Task: estimate the HSE06@PBE result for a sheet of WS2 (tungsten disulphide).
Answer: ionization potential (IP) 5.9 eV

Q: What does r2SCAN meta-GGA give for Pb6Se3TeS2 (P2)?
A: The theoretical density is 7.791 g cm⁻³, the average nearest-neighbor distance is 2.975 Å, the unit-cell edge length a is 7.557 Å, the length of lattice vector b is 4.415 Å, the unit-cell edge length c is 10.68 Å and the β (conventional cell) is 90.16 deg.

Task: estimate the AM05 result for Ni2CoFe2 (I4mm).
Answer: mean density of states in a window of roughly ±0.2 eV centred on EF 0.967 states/eV per atom, electron spin polarization in an energy window around EF -51.69 % and largest atomic spin magnetic moment 2.425 Bohr magnetons

Q: What does r2SCAN meta-GGA give for a sheet of In6TeSe3S2 (remark: doubtful)?
A: The E_vac − E_CBM is 4.4 eV.

Task: estimate the HSE06@PBE result for GeSi3O8 (P3).
Answer: calculated bandgap energy 6.7 eV

Task: estimate the DFT-LDA result for Ir5NiGe3Si3 (Imm2) (remark: doubtful: it includes the strain energy of another functional's geometry).
Answer: ΔHf -0.2 eV per atom

Q: What does rigid-ion Morse (force field) give for ZrLi8O6 (R-3) (at 9 GPa)?
A: The cell volume per atom is 9 Å3/atom.

Q: What does DFT (PBE) give for LiBSe2 (R3m) (remark: without LO-TO splitting)?
A: The highest Γ-point phonon frequency is 765 cm^-1.